Computed values

Within r2SCAN meta-GGA, KO₆ScZr₂ (No. 38) (at the lattice parameters of KScTi₂O₆) is found to have a harmonic mean of the directional hole effective masses of 1.586 m_e.